Calculated properties

| Crystal | Space group | System | Functional | Remark | Result |
|---|---|---|---|---|---|
| cubic Sn8PtIn3 | No. 221 | - | r2SCAN | - | ρ_calc 7.227 g/cm3; ⟨d_NN⟩ 2.899 Å; lattice parameter a 6.994 Å; average distance from the In site to its 8 nearest neighbors 3.099 Å |
| orthorhombic Al2In2N3P | No. 25 | - | LDA | doubtful: it includes the strain energy of another functional's geometry | E_form -0.63 eV per atom |
| hexagonal SnAuBa | No. 194 | biaxially strained by +1.5% in the (11-20) plane | TASK | - | calculated energy gap 0.00 eV |
| trigonal SnAgRbCl6 | No. 149 | in the CsAgSnCl6 lattice | PBEsol | - | calculated smallest valence-to-conduction band gap at the same k-point 1.677 eV |